DFT results

1. Al2Si2O7 (C2/m): HSE06 net magnetization 0.00 Bohr magnetons per atom
2. CaLaGa3S7 (Cmm2): r²SCAN+rVV10 net magnetization 0.00 Bohr magnetons per atom
3. NaZnSb2 (Pmmn): r²SCAN+rVV10 net magnetization 0.00 Bohr magnetons per atom
4. Mg3Te2Se (Cc): r²SCAN+rVV10 net magnetization 0.00 Bohr magnetons per atom
5. Ti4Ta2C5 (C2/m): r²SCAN net magnetization 0.00 Bohr magnetons per atom
6. Ti4Al2ON (P-3m1): r²SCAN net magnetization 0.00 Bohr magnetons per atom
7. Li2ZrN2 (P-3m1): r²SCAN net magnetization 0.00 Bohr magnetons per atom
8. CuTaO3 (R-3c): r²SCAN net magnetization 0.00 Bohr magnetons per atom